Na3MnIn3Cl8 (space group R-3m) by r2SCAN+U+rVV10 shifted to the HSE06 gap → direct absorption onset at α = 1 μm⁻¹ 3.53 eV, computed optical absorption onset relative to Eg 0.45 eV, direct absorption onset at α = 10 μm⁻¹ 3.60 eV, direct absorption coefficient at 589 nm 0.00 per μm, ideal solar conversion efficiency of a 0.5 micron thick PV cell without phonon-assisted absorption 1.1 %
HgUO4 (space group Cmmm) by r2SCAN+rVV10 shifted to the HSE06 gap → direct absorption onset at α = 1 μm⁻¹ 3.82 eV, computed optical absorption onset relative to Eg 0.39 eV, direct absorption onset at α = 10 μm⁻¹ 4.10 eV, direct absorption coefficient at 589 nm 0.00 per μm, ideal solar conversion efficiency of a 0.5 micron thick PV cell without phonon-assisted absorption 0.3 %
H6TeO6 (space group P21/c) by r2SCAN+rVV10 shifted to the HSE06 gap → direct absorption onset at α = 1 μm⁻¹ 6.06 eV, computed optical absorption onset relative to Eg 0.55 eV, direct absorption onset at α = 10 μm⁻¹ 6.57 eV, direct absorption coefficient at 589 nm 0.00 per μm, ideal solar conversion efficiency of a 0.5 micron thick PV cell without phonon-assisted absorption 0.0 %
Ac2SnBr8 (space group C2/m) by r2SCAN+rVV10 shifted to the HSE06 gap → direct absorption onset at α = 1 μm⁻¹ 3.64 eV, computed optical absorption onset relative to Eg 0.27 eV, direct absorption onset at α = 10 μm⁻¹ 4.12 eV, direct absorption coefficient at 589 nm 0.00 per μm, ideal solar conversion efficiency of a 0.5 micron thick PV cell without phonon-assisted absorption 0.7 %
Be2CoF6 (space group C2/c) by r2SCAN+U shifted to the HSE06 gap → direct absorption onset at α = 1 μm⁻¹ 5.43 eV, computed optical absorption onset relative to Eg 0.12 eV, direct absorption onset at α = 10 μm⁻¹ 9.02 eV, direct absorption coefficient at 589 nm 0.00 per μm, ideal solar conversion efficiency of a 0.5 micron thick PV cell without phonon-assisted absorption 0.0 %
K2Ag2SiS4 (space group Fddd) by r2SCAN shifted to the HSE06 gap → direct absorption onset at α = 1 μm⁻¹ 3.89 eV, computed optical absorption onset relative to Eg 0.57 eV, direct absorption onset at α = 10 μm⁻¹ 4.18 eV, direct absorption coefficient at 589 nm 0.00 per μm, ideal solar conversion efficiency of a 0.5 micron thick PV cell without phonon-assisted absorption 0.3 %
Y2MnO4(AsO4) (space group I-4m2) by r2SCAN+U shifted to the HSE06 gap → direct absorption onset at α = 1 μm⁻¹ 3.61 eV, computed optical absorption onset relative to Eg 0.32 eV, direct absorption onset at α = 10 μm⁻¹ 3.65 eV, direct absorption coefficient at 589 nm 0.00 per μm, ideal solar conversion efficiency of a 0.5 micron thick PV cell without phonon-assisted absorption 0.8 %
DyWO4Br (space group P-1) by r2SCAN shifted to the HSE06 gap (remark: 4f levels left out) → direct absorption onset at α = 1 μm⁻¹ 4.63 eV, computed optical absorption onset relative to Eg 0.93 eV, direct absorption onset at α = 10 μm⁻¹ 5.21 eV, direct absorption coefficient at 589 nm 0.00 per μm, ideal solar conversion efficiency of a 0.5 micron thick PV cell without phonon-assisted absorption 0.0 %
PbFCl-type YOCl by r2SCAN shifted to the HSE06 gap → direct absorption onset at α = 1 μm⁻¹ 6.93 eV, computed optical absorption onset relative to Eg 0.43 eV, direct absorption onset at α = 10 μm⁻¹ 7.19 eV, direct absorption coefficient at 589 nm 0.00 per μm, ideal solar conversion efficiency of a 0.5 micron thick PV cell without phonon-assisted absorption 0.0 %
AgNbWO6 (space group P-31c) by r2SCAN shifted to the HSE06 gap → direct absorption onset at α = 1 μm⁻¹ 3.05 eV, computed optical absorption onset relative to Eg 0.17 eV, direct absorption onset at α = 10 μm⁻¹ 3.38 eV, direct absorption coefficient at 589 nm 0.00 per μm, ideal solar conversion efficiency of a 0.5 micron thick PV cell without phonon-assisted absorption 3.8 %
MgMnF5 (space group P21/c) by r2SCAN+U shifted to the HSE06 gap → direct absorption onset at α = 1 μm⁻¹ 4.32 eV, computed optical absorption onset relative to Eg 0.12 eV, direct absorption onset at α = 10 μm⁻¹ 6.44 eV, direct absorption coefficient at 589 nm 0.00 per μm, ideal solar conversion efficiency of a 0.5 micron thick PV cell without phonon-assisted absorption 0.0 %
C13H11BrO2S (space group P-1) by r2SCAN+rVV10 shifted to the HSE06 gap → direct absorption onset at α = 1 μm⁻¹ 4.08 eV, computed optical absorption onset relative to Eg 0.03 eV, direct absorption onset at α = 10 μm⁻¹ 4.43 eV, direct absorption coefficient at 589 nm 0.00 per μm, ideal solar conversion efficiency of a 0.5 micron thick PV cell without phonon-assisted absorption 0.0 %